Al2 C1 Ti6 in P-62m, No. 189, in the unit cell of Ti$_{6}$Ga$_{2}$C / DFT (PBEsol) / ρ$_{ph}$(300 K) in the ab plane: 203.6 μΩ-cm / e-ph resistivity at 300 K (I ∥ c): 22.11 μΩ-cm / electron-phonon coupling constant λ: 0.340 / electronic mean free path at T = 300 K: 2.922 nm